First-principles data

At the TM level, In4 S1 Se3 in R3m (+1% [11-20] uniaxial strain) shows a computed smallest direct gap of 0.671 eV.

At the r²SCAN+rVV10 level, CoSi2N2S2 in C2/m (at 2 GPa) shows a density of 3.380 g/cm³, a mean distance to the nearest neighbour of 1.924 Å and a mean distance from the Si site to its first shell of neighbours of 1.753 Å.

According to DFT-HSE06, SrTiPt2In in I-4m2 (on the lattice of SrTiPt2Al) has a lowest optical phonon at the zone centre (negative if imaginary) of 74.68 cm⁻¹.

According to DFT-PBEsol, Cd1 Pb2 Se3 in P-3m1 (constrained to the MgPb$_{2}$Se$_{3}$ lattice) has a computed band gap of 0.20 eV.